[r²SCAN ΔSCF on HSE06 geometries] monoclinic HfO2(001) on amorphous SiO2, O atom (bonded to 2 Hf at 1.92 to 2.39 Å and 1 Y at 2.23 Å; bonded to the added Y; 0.8 Å into the monoclinic HfO2 from the interface) at Y on Hf's site (charge -1; 0.9 Å into the monoclinic HfO2 from the interface) in a stack (remark: atoms' shifts narrowly missed their lab check; one small model of the interface): O 1s core-level shift relative to the mean binding energy inside the defect-free monoclinic HfO₂ = -0.91 eV
[DFT-PBEsol] Ru (space group P63/mmc), randomly placed Cl atoms on Ru sites, 3.1 per 100 lattice sites: r.m.s. atomic displacement √⟨u²⟩ relative to the lattice sites = 0.11 Å, max. principal strain vs. ideal crystal of equal volume, any cell, ±2 % points = 0.1 %
[DFT (r2SCAN)] amorphous InGaZnO_x (In/Ga/Zn molar ratio 2/1/3), O atom (bonded to 4 In; 3.71 Å from the defect) at interstitial H (charge -1; as a hydroxyl; nearest metals In at 2.3 Å, In at 2.5 Å, Zn at 2.5 Å, Zn at 2.6 Å and Zn at 2.7 Å) (remark: not checked against measurements; a learned potential made the glass; metals trap two of the electrons, and in HSE06 such forms are almost never as stable as charge +1; without the cell's charged background, about 0.2 eV higher per unit of positive charge; with the core hole its sign may differ): initial-state oxygen 1s core-electron binding energy minus its mean value in the film without defects = 0.30 eV, O 1s binding energy shift in the initial-state approximation, relative to the same atom without the defect = 0.06 eV
[DD-PBE0 on HSE06 geometries] 2H-aluminium nitride, vacancy–Sc defect pair (V(N)–Sc(Al)), charge -1, spin 1, about Cs symmetry, nucleus: Al with 3 N at 1.92 to 1.94 Å, 2.87 Å from the atom with the most spin, mean of 2 alike (remark: the isotropic part lacks core polarization): isotropic hyperfine parameter a for ²⁷Al = 131 MHz, b(²⁷Al) = (A_∥ − A_iso)/2 = 8.91 MHz
[HSE06 ΔSCF on r²SCAN+rVV10 geometries] GaN(0001) with NH₂ (θ = 3/4) and NH₃ (θ = 1/4) coadsorbed on separate top-layer Ga atoms, C atom (in CHO2, which has no bond to the surface; bonded to H and 2 O) of reacted HCOOH (split into CHO2 (with no bond to the surface) and H (on N)), adsorbed at an areal density of 0.95/nm² (remark: its lab check passed, but had no case like this; the slab has an unscreened polarization field; the slab's own field lowers the top's lines by roughly 0.2 eV against the substrate's; other products may be lower; less sure, as electrons probably drifted into a level that the hole pulls down): BE(C 1s) relative to E_vac of the surface prior to adsorption (single-line experimental calibration) = 291.85 eV
[DFT (r2SCAN)] H_i in a-In-Ga-Mg-O (In:Ga:Mg = 1:1:1), number of atoms: 154, sample index: 3, Fermi level: CBM, reference: ½H₂ (remark: a learned potential made the glass; the activation energy is too high, to judge by measurements on In-Ga-Zn oxides): formation plus migration energy for long-range diffusion, from the lowest-energy site, charge state +1 = 0.71 eV
[HSE06 on r²SCAN geometries] a-InGaZnO₄ at a low density of 5.53 g/cm³, O atom (bonded to 2 In, 1 Ga and 1 Zn; 2.89 Å from the defect) at interstitial H (charge +1; as a hydroxyl; nearest metals In at 2.5 Å, In at 2.6 Å, Ga at 2.9 Å, In at 3.2 Å and In at 3.5 Å) (remark: such values missed their lab check; a learned potential made the glass): ¹⁷O quadrupolar coupling constant C_Q = 1.01 MHz
[LAK on r²SCAN geometries] amorphous In-Ga-Zn oxide (In:Ga:Zn = 2:3:1), O atom (bonded to 3 In and 1 Zn; 2.60 Å from the defect) at an O vacancy (charge +2; the missing O was bonded to 1 In, 2 Ga and 1 Zn; nearest metals In at 2.0 Å, Ga at 2.0 Å, Zn at 2.2 Å, Ga at 2.4 Å and Ga at 3.4 Å) (remark: such values missed their lab check; a learned potential made the glass; includes a lasting rearrangement of the glass): ¹⁷O quadrupolar coupling constant C_Q = 3.15 MHz
[DFT (r2SCAN)] amorphous InGaZnO_x (In/Ga/Zn molar ratio 2/1/1), In atom (bonded to 6 O; 3.56 Å from the defect) at two interstitial H from a split H2 (charge 0; as one H on metal and a hydroxyl; the metals nearest to either H are In at 1.7 Å, Zn at 2.5 Å, Ga at 2.6 Å, In at 2.6 Å and Ga at 3.0 Å) (remark: not checked against measurements; a learned potential made the glass; the structure isn't a minimum in HSE06; with the core hole its sign may differ): initial-state indium 1s core-electron binding energy minus its mean value in the film without defects = 0.25 eV, In 1s binding energy shift in the initial-state approximation, relative to the same atom without the defect = 0.09 eV
[DFT (r2SCAN)] Y- and H-doped o-ZrO₂ (Pca2₁), Y on 3.12% of cation sites and H on 1.56% of anion sites, fully relaxed (zero stress), one Zr₃₁YO₆₃H SQS realization, single ferroelectric domain, Voigt axes 1 ∥ long lattice vector and 3 ∥ P counted from fluorite (remark: not checked against measurements): d33 = -1.8 pm/V, d31 = -3.5 pm/V, d32 = -3.0 pm/V, d15 = -3.5 pm/V, d24 = 8.4 pm/V, clamped-film piezoelectric coefficient d33,f along c = -3.78 pm/V
[ωB97M-V/C-PCM//B3LYP-D4] the aqueous oxidation of the Si-H bond of Si(OH)3-H by H2O2 with NH3, 3 further explicit waters, etchant at 1 mol/L, its parts already together, multistep oxidation (remark: this method missed its lab check; probably too high, as this functional overestimates saddles with a long O-O bond): ΔG‡ at 25 °C (maximum rise in G from the reactants or any prior minimum) = 86.6 kJ/mol, lg(k/s⁻¹) per bond from Eyring theory at 25 °C and c(preassociated etchant) = 1 mol/L = -2.4
[optB88-vdW//rev-vdW-DF2] SiH₃N(CH₃)₂ adsorbed on CsCl-type RuSi(110), Ru/Si termination, Si precoverage 14.4 nm⁻², supercell area of 0.97 nm² (remark: the same calculation in rev-vdW-DF2 missed its lab check on clean surfaces; it may split as it lands; it binds differently on the clean surface): weakening of adsorption relative to the clean surface (positive if weaker) = 1.20 eV
[DFT (r2SCAN)] non-crystalline In-Zn oxide of metal composition In:Zn = 1:2, O atom (bonded to 4 Zn; 2.97 Å from the defect) at an O vacancy holding one H (charge -1; as H on metal; the missing O was bonded to 2 In and 2 Zn; nearest metals Zn at 1.9 Å, In at 2.1 Å, Zn at 2.4 Å, In at 2.5 Å and Zn at 2.9 Å) (remark: not checked against measurements; a learned potential made the glass; it may ionize in a larger cell; metals trap two of the electrons, and in HSE06 such forms are almost never as stable as charge +1; includes a lasting rearrangement of the glass; without the cell's charged background, about 0.2 eV higher per unit of positive charge; with the core hole its sign may differ): initial-state oxygen 1s core-electron binding energy minus its mean value in the film without defects = -0.08 eV, O 1s binding energy shift in the initial-state approximation, relative to the same atom without the defect = 0.21 eV
[DFT (r2SCAN)] low quartz (silicon dioxide), H–P defect pair (Hᵢ–P(Si)), total magnetic moment 1 μB for q = -1 and 0 μB for q = -2, metastable configuration at q = -2 (remark: one charge is never the lowest (negative U); the pair isn't bound at some charges; one vibration describes it poorly; such values missed their lab check): Huang–Rhys factor in charge state -1, starting from the geometry of charge state -2 = 60, ħΩ (charge -1, -1/-2 configuration coordinate) = 36 meV, ħΩ (charge -2, -1/-2 configuration coordinate) = 22 meV, full width at half maximum of the emission band at 0 K for hole capture at charge -2 = 0.60 eV
[HISS] 4H-SiC (space group P63mc), vacancy of C next to interstitial H, on the quasi-cubic site of C, net spin 1 μB at charge +2 and 0 μB at charge +1, in a metastable form at charge +2 (remark: one charge is never the lowest (negative U); one vibration describes it poorly; from an extrapolated curve; such barriers missed their lab check, and real ones can be far lower): classical barrier for hole capture at charge state +1 (configuration-coordinate diagram) = 0.00 eV
[DFT-PBEsol] La_Hf in an amorphous-HfO₂ stack with TiN(001) electrodes on both sides, site coordinated to 1 N and 5 O, 2.5 Å from the electrode's surface plane at interface 1, 8.6×10¹³ cm⁻² (remark: one site in one model; includes a wider rearrangement of the stack; not checked against measurements): formation energy E_form at the metal electrode's Fermi level (chemical potentials from dhcp La and hcp Hf) = -0.43 eV
[PBEsol at r²SCAN's lattice] hafnium zirconate (HfZrO₄) (space group Pc), Si–C defect pair (Si(Hf)–C(O)), polar orthorhombic phase, Hf and Zr in alternate (001) planes, charge -2, at a 4-fold site of O, C1 symmetry, local vibrational mode: the 2nd highest of 3 (remark: its lab check passed, but had no case like this; the structure may be metastable in r2SCAN): harmonic vibrational frequency = 810 cm⁻¹
[DFT (r2SCAN)] tetragonal dititanium nitride (Ti₂N) (space group P4₂/mnm), I in an interstitial position, p(HI) = p(H₂) = 1 bar, assuming no compound formation (remark: not checked against measurements; the lowest interstitial has a host atom off its site, which may take a high barrier to reach; in the undisturbed crystal it would dissolve less, bind to vacancies more strongly and perhaps move faster; the small cell strains the interstitial, raising its energy): log₁₀ solubility of I (I/host atomic ratio) at 100 °C = -99.4, log₁₀ solubility of I (I/host atomic ratio) at 400 °C = -57.4, log₁₀ solubility of I (I/host atomic ratio) at 800 °C = -37.9
[HSE06 on r²SCAN+rVV10 geometries] Sn-doped Pbcn HfO₂ (6.25 cat.% Sn), lattice-matched to the polar phase's (001) plane under 0% biaxial strain, own minimum-energy orientation, cation disorder from a single Hf₃₀Sn₂O₆₄ SQS (remark: not checked against measurements): shift of the highest occupied level from its position in the polar Pca2_1 film, using anion alignment = -0.30 eV, CBO with respect to the polar Pca21 film, aligned at the anions = 0.04 eV
[optB88-vdW//rev-vdW-DF2] SiHCl₃* dissociation to SiHCl₂* and Cl* on NiSi(010) with mixed Ni/Si termination (indexed with b < a < c) (remark: not checked against measurements): ΔE of reaction with adsorbates at infinite separation = -0.61 eV
[r²SCAN with semicore states] non-crystalline Ga-Zn oxide of metal composition Ga:Zn = 5:1, O atom (bonded to 3 Ga at 1.84 to 1.93 Å) (the higher in coupling of 2 such), pristine structure from quench run 3 (remark: such values missed their lab check; a learned potential made the glass): ¹⁷O quadrupolar coupling constant C_Q = 6.02 MHz
[DD-r²SCAN] monoclinic zirconium oxide, Ta at the Zr position, μ_tot(q = +1) = 0 μB, μ_tot(q = 0) = 1 μB (remark: the host also self-traps holes; such values missed their lab check): vertical emission energy for radiative hole capture at charge state 0 = 4.06 eV, optical ionization energy (vertical) for hole detrapping from charge +1 = 5.76 eV
[binary-encounter-Bethe (BEB) theory on G0W0 levels//ωB97X-D3(BJ)] gaseous SiH3(NEt2), name: (diethylamino)silane (remark: not checked against measurements): Maxwell-averaged electron ionisation rate coefficient ⟨σv⟩ at T_e = 2 eV = 4.3e-16 m³/s, Maxwell-averaged electron ionisation rate coefficient ⟨σv⟩ at T_e = 3 eV = 3.5e-15 m³/s, Maxwell-averaged electron ionisation rate coefficient ⟨σv⟩ at T_e = 5 eV = 2.4e-14 m³/s, Maxwell-averaged electron ionisation rate coefficient ⟨σv⟩ at T_e = 10 eV = 1.3e-13 m³/s
[DFT (r2SCAN)] hexagonal La2O3 (space group P-3m1), Ge on La's site next to interstitial O, charge -1, C1 but nearly Cs symmetry (remark: the structure may be metastable in r2SCAN; the structure changed as it relaxed): O-Ge bond distance at the defect site = 1.742 Å, net spin magnetic moment = 0 μ_B